- tetragonal CsPtGe3 in No. 107: PET-OMat-S (machine-learned potential) formation energy from the elements -0.17 eV/atom
- monoclinic TiSi2O6 in No. 5, -1.6% biaxial strain in the (001) plane: PBEsol unit-cell edge length a 9.253 Å, cell parameter along the b axis 4.886 Å, unit-cell parameter c 5.692 Å, mass density 2.582 g/cc, average nearest-neighbor distance 1.646 Å, shortest Si nearest-neighbour distance 1.624 Å
- GeBi2Te4, sheet, +0.8% uniaxial strain in its plane, at right angles to a shortest lattice vector: HSE06@PBE computed lowest direct band-gap energy E_dir 1.484 eV
- trigonal MgCd2ZnO4 in No. 156: MACE-MPA-0+D3(BJ) (machine-learned potential) lowest zone-center optical phonon frequency (negative if imaginary) 33.05 1/cm
- monoclinic La4N3F3 in No. 10: LDA direction-averaged hole mass m_h (harmonic mean) 1.583 m_0
- kappa-aluminum oxide, +2.4% biaxial strain in the (010) plane, other dimensions held: PBE (remark: doubtful) direction-averaged hole mass m_h (harmonic mean) 2.959 m_0
- tetragonal ScIrSi3 in No. 107, +1.5% uniaxial strain along [110]: PBEsol mean ε_trans -0.517 %
- cubic ordered Ga0.25Al0.75N in No. 215, at 16 GPa: PBEsol static relative permittivity 8.2
- trigonal Si2CGe in No. 156, -2.4% uniaxial strain along [0001]: PBEsol V/N 15.0 Å^3/atom
- CdHg3Te4 in P-4m2, +3% shear strain between [100] and [001]: BLYP computed bandgap 0.00 eV
- C54 titanium digermanide in No. 70, -0.75% biaxial strain in the (001) plane: r2SCAN density of states N(E) averaged over approximately E_F ± 0.2 eV 0.338 states/eV per atom, strain energy E_s 1.494 meV per atom, mean in-plane normal stress in the tension-positive convention -1.714 GPa
- trigonal ordered Ga0.5Al0.5N in No. 156, +2% uniaxial strain along [11-20], other dimensions held: WC computed bandgap 2.69 eV